Computed values

## niobium chromium selenide NbCr2Se6 [C2/m, No. 12], nanosheet, 1 monolayer
vdW-DF2 results
net moment: 0.6 μB/atom

## Fe5Al intermetallic [C2/m, No. 12]
DFT-r2SCAN results
density of states within about 0.4 eV of the Fermi level: 0.563 states/eV per atom
spin polarisation near the Fermi level: -36.53 %
largest spin moment on one atom: 2.761 μB

## tantalum tungsten sulfide TaW3S8 [Imm2, No. 44], Cl_S defect (site 4 of 4), 1 of 16 replaced
r²SCAN+D3(BJ) results
density of states within about 0.4 eV of the Fermi level: 0.156 states/eV per atom

## hafnium tantalum selenide Hf4TaSe10 [P-1, No. 2], Ti_Hf defect (site 1 of 2), 1 of 8 replaced
rVV10 results
density of states within about 0.4 eV of the Fermi level: 0.340 states/eV per atom

## Cd2Al8As7PS2 [Pm]
MS0 results
onset of strong absorption (10 per μm): 3.410 eV
reflectance at 589 nm: 24.52 %
refractive index at 589 nm: 2.962
extinction coefficient at 589 nm: 0.000
refractive index at 193 nm: 1.774
extinction coefficient at 193 nm: 2.566

## Ag3AsS4 [I-42m, No. 121]
DFT-PBEsol results
lowest optical phonon at the zone centre (negative if imaginary): 12.46 cm⁻¹

## silver copper aluminum sulfide AgCuAl2S4 [I-42m, No. 121], (100) surface plane, 13.3 Å thick
DFT-r2SCAN results
ionization energy: 6.0 eV

## barium lead selenide BaPb4Se5 [Immm, No. 71]
DFT-PBEsol results
energy of formation: -0.8 eV/atom